Simulation summary

formula; symmetry; system; functional; remark; distance from the Re atom to its nearest neighbour, O (charge -1) [Å]; displacement of the Re atom from the lattice site (charge -1) [Å]
ceria (CeO2); Fm-3m; Re on Ce's site; DD-RSH-CAM; this charge state isn't settled; 1.88; 0.24